Calculated properties

Crystal	Space group	Functional	Volume per atom [Å3/atom]
RhTe$_6$Cl$_3$	R-3c	r²SCAN+D4	29.4